DFT results

We ran r2SCAN meta-GGA on W2N in the amorphous state (spin-unpolarized, bonds defined by d ≤ r_cov(A) + r_cov(B) + 0.45 Å) (remark: a learned potential made the glass) and found that its mean number of W neighbours of N is 4.72, its mean number of N neighbours of W is 2.36 and its mean number of W neighbours of W is 11.12.